When VSi2 (space group I4/mmm, #139) (start: r²SCAN) is calculated with G0W0 from r²SCAN, the τe at 2 eV (G₀W₀) is 10.2 fs, the G₀W₀ IMFP for 2 eV electrons is 4.4 nm, the G0W0 hole lifetime at 2 eV is 4.7 fs, the hot-hole inelastic mean free path λh at 2 eV from one-shot GW is 3.0 nm and the G₀W₀ IMFP for 5 eV electrons is 1.5 nm.
We ran r2SCAN meta-GGA on Cu2Pt4SiB2S10 (space group Pmna, #53) and found that its volume per atom is 17.2 A^3/atom.
We ran r2SCAN meta-GGA on ZrMo2N4 (space group Cc) and found that its magnetization M is 0.00 μB per atom.
When SiC7 (space group P-43m, #215) (temperature: 300, grain: 20) is calculated with Boltzmann equation in r²SCAN, the mean κ_lat at T = 300 K obtained by solving the phonon Boltzmann equation with r2SCAN force constants is 269.71 W/m·K, the lowest principal lattice thermal conductivity at 300 K from the phonon Boltzmann equation with r2SCAN force constants is 269.71 W/m·K, the lattice thermal conductivity anisotropy ratio κ_max/κ_min at 300 K (BTE, r2SCAN) is 1.00, the mean fractional phonon linewidth at T = 300 K from r²SCAN Boltzmann transport calculations is 0.10 %, the off-diagonal fraction κOD/κL at 300 K (BTE, r2SCAN) is 0.00 % and the mean phonon thermal conductivity κph at 300 K and 20 nm grain size calculated with the r2SCAN functional is 34.2 W/m·K.